Computed values

| crystal | space group | case | method | remark | result |
|---|---|---|---|---|---|
| 4-atom Ir cluster on the TiN(111) surface terminated with a monolayer of NH substituting for the next N layer | - | energetically preferred flat adsorption geometry | r2SCAN+rVV10 | a lower flat form between the capping groups may have been missed; an idealized termination | shortest Ir-Ir distance within the cluster 2.33 Å; shortest distance to a surface H atom 2.19 Å; net Bader charge on the cluster -0.52 e; net Hirshfeld spin moment on the cluster 6.8 μB; adhesion energy against the free cluster frozen in this shape (positive if bound) 2.11 eV |
| alpha-quartz SiO2 | P3221 | interstitial Ir, net spin 2 μB at charge +1 and 1 μB at charge 0, in a metastable form at charge +1 | r²SCAN | such values missed their lab check | emission width at 0 K (electron capture at charge +1) 0.50 eV; emission width at 0 K (hole capture at charge 0) 0.52 eV |
| diamond cubic elemental silicon | Fd-3m | cerium at a substitutional site (CeSi) | DD-RSH-CAM | - | distance from the Ce atom to its nearest neighbour, Si (charge +1) 2.75 Å; displacement of the Ce atom from the lattice site (charge +1) 1.16 Å; distance from the Ce atom to its nearest neighbour, Si (charge 0) 2.77 Å; displacement of the Ce atom from the lattice site (charge 0) 1.13 Å; distance from the Ce atom to its nearest neighbour, Si (charge -1) 2.78 Å; displacement of the Ce atom from the lattice site (charge -1) 1.11 Å |
| Ti<sub>3</sub>AlC(001)/m-HfO<sub>2</sub>(001)/Ti<sub>3</sub>AlC(001) stack with an interstitial N | - | in the outermost electrode plane at interface 1, 7.5×10¹³ cm⁻² | HSE06 | one site in one model; run without spin; not checked against measurements | formation energy at the electrode's Fermi level (against N2 molecules) -2.63 eV |
| thermal atomic layer deposition of Ru on Ru(0001) from RuCl₄ and Zn(C₂H₅)₂, with RuCl₄ dosed first | - | doses: 10 Pa for 2 s then 100 Pa for 10 s, with 5 s purges | a mean-field microkinetic model on RPBE//rev-vdW-DF2 (worse than guessing on published processes) | this model missed its lab check; self-limited growth, with solid C favoured | net Ru growth per cycle (100 °C) 5.0 atoms/nm²; net Ru growth per cycle (200 °C) 4.6 atoms/nm²; net Ru growth per cycle (300 °C) 0.42 atoms/nm²; net Ru growth per cycle (400 °C) 0.60 atoms/nm² |
| low-density a-InGaZnO<sub>4</sub> (ρ = 5.24 g/cm³) | - | Zn atom (neighbours O at 1.95, 1.99 and 2.03 Å; H at 1.65 Å; nearest metal Ga at 2.74 Å; 1.65 Å from the defect) at an O vacancy holding one H (charge -1; as H on metal; the missing O was bonded to 2 Ga and 1 Zn; nearest metals Ga at 1.4 Å, Ga at 1.4 Å, Zn at 1.9 Å, Ga at 3.8 Å and In at 3.8 Å) | r²SCAN | not checked against measurements; a learned potential made the glass; metals trap two of the electrons, and in HSE06 such forms are almost never as stable as charge +1; without the cell's charged background, about 0.2 eV higher per unit of positive charge; with the core hole its sign may differ | initial-state Zn 1s binding-energy shift (relative to its element's mean in the defect-free film) 0.47 eV; initial-state Zn 1s binding-energy shift (relative to the same atom without the defect) 0.26 eV |
| rhodium monosilicide (RhSi) | Pnma | (1 0 1) surface plane, outer planes as cut: Si/Si/Si/Si at depths of 0.0/0.5/1.6/2.0 Å, axes: 5.6 × 3.1 × 6.4 Å | RPBE//rev-vdW-DF2 | not checked against measurements; the surface reconstructs far from this termination | surface energy (at mid-range chemical potentials) 2.33 J/m2 |
| titanium (Ti) | P6<sub>3</sub>/mmc | cobalt at a substitutional site (CoTi) | PBEsol on r2SCAN geometries | - | magnetic moment of Co 0.0 μB |